With DFT (r2SCAN), we obtain for Zr2Ti2Co2Ga5 (space group P2/m, no. 10) a shear modulus μ of 73 GPa and an elastic modulus of 181 GPa.

Calculations on Sr2Ni9Sn (space group Cmmm, no. 65) with DFT (r2SCAN) yield a shear modulus μ of 56 GPa and an elastic modulus of 146 GPa.

Calculations on Ba5Bi2O2 (space group Pnma) with DFT (r2SCAN) yield a shear modulus μ of 15 GPa and an elastic modulus of 39 GPa.

Calculations on GdNi4In (space group F-43m) with DFT (r2SCAN) yield a shear modulus μ of 56 GPa and an elastic modulus of 150 GPa.

Calculations on Zn18IrW17N36 (space group P1, no. 1) with DFT (r2SCAN) yield a shear modulus μ of 110 GPa and an elastic modulus of 292 GPa.

With DFT (r2SCAN), we obtain for Li5MgPb3 (space group P6_3/mcm, no. 193) a shear modulus μ of 18 GPa and an elastic modulus of 44 GPa.

With DFT (r2SCAN), we obtain for YCuSb2 (space group P4/nmm, no. 129) a shear modulus μ of 29 GPa and an elastic modulus of 77 GPa.

Calculations on Ru5Rh (space group Cm, no. 8) with DFT (r2SCAN) yield a shear modulus μ of 191 GPa and an elastic modulus of 480 GPa.

With r2SCAN+rVV10, we obtain for BaSrPrNbO6 (space group P2_1, no. 4) a shear modulus μ of 61 GPa and an elastic modulus of 159 GPa.

With r2SCAN+rVV10, we obtain for B2 strontium monotelluride a shear modulus μ of 16 GPa and an elastic modulus of 43 GPa.

With DFT (r2SCAN), we obtain for D019 Mn3Ga a shear modulus μ of 62 GPa and an elastic modulus of 149 GPa.

Calculations on ZrGe16Si15S48 (space group P1, no. 1) with r2SCAN+rVV10 yield a shear modulus μ of 12 GPa and an elastic modulus of 30 GPa.

With DFT (r2SCAN), we obtain for BFN (Ba2FeNbO6) (space group Fm-3m, no. 225) a shear modulus μ of 90 GPa and an elastic modulus of 228 GPa.

With DFT (r2SCAN), we obtain for Sc3Sb2S (space group Immm, no. 71) a shear modulus μ of 48 GPa and an elastic modulus of 119 GPa.

Calculations on Sc2Ru (space group Fd-3m) with DFT (PBEsol) yield a shear modulus μ of 45 GPa and an elastic modulus of 119 GPa.

Calculations on Hf2ZrAl (space group P63/mmc) with DFT (r2SCAN) yield a shear modulus μ of 51 GPa and an elastic modulus of 130 GPa.

Calculations on ZnCo3Fe8O16 (space group P1, no. 1) with DFT (r2SCAN) yield a shear modulus μ of 68 GPa and an elastic modulus of 184 GPa.

With r2SCAN+rVV10, we obtain for Sr2Mg5Ag5 (space group Pmmm, no. 47) a shear modulus μ of 23 GPa and an elastic modulus of 59 GPa.

With DFT (r2SCAN), we obtain for Ba5CrN5 (space group C2/m) a shear modulus μ of 18 GPa and an elastic modulus of 46 GPa.

With r2SCAN+rVV10, we obtain for Mg4NiRh (space group I422) a shear modulus μ of 32 GPa and an elastic modulus of 83 GPa.

Calculations on Pr11Ni4In9 (space group Cmmm) with r2SCAN+rVV10 yield a shear modulus μ of 31 GPa and an elastic modulus of 80 GPa.

With r2SCAN+rVV10, we obtain for K4GeSe4 (space group P-43n) a shear modulus μ of 10 GPa and an elastic modulus of 27 GPa.

With r2SCAN+rVV10, we obtain for LaGaSn (space group Cmcm, no. 63) a shear modulus μ of 18 GPa and an elastic modulus of 48 GPa.

With DFT (r2SCAN), we obtain for Sr7Ti6Ir2MoO24 (space group P1) a shear modulus μ of 85 GPa and an elastic modulus of 216 GPa.

Calculations on palmierite-type Ba3Nb2O8 with r2SCAN+rVV10 yield a shear modulus μ of 29 GPa and an elastic modulus of 79 GPa.

Calculations on Ta2NbC2 (space group R-3m, no. 166) with DFT (PBEsol) yield a shear modulus μ of 170 GPa and an elastic modulus of 425 GPa.

Calculations on CuMg2AlSe4 (space group Pmn2_1, no. 31) with DFT (r2SCAN) yield a shear modulus μ of 21 GPa and an elastic modulus of 57 GPa.

With DFT (r2SCAN), we obtain for CaIn5O8 (space group F-43m, no. 216) a shear modulus μ of 42 GPa and an elastic modulus of 113 GPa.

With DFT (r2SCAN), we obtain for Zr5N6 (space group C2/m) a shear modulus μ of 147 GPa and an elastic modulus of 360 GPa.

With DFT (r2SCAN), we obtain for Li5GaGe2O8 (space group P21) a shear modulus μ of 43 GPa and an elastic modulus of 110 GPa.

With r2SCAN+rVV10, we obtain for gold(III) iodide (AuI3) (space group P2_1/c, no. 14) a shear modulus μ of 6 GPa and an elastic modulus of 17 GPa.

With DFT (r2SCAN), we obtain for V5Al2C3 (space group R-3m, no. 166) a shear modulus μ of 152 GPa and an elastic modulus of 364 GPa.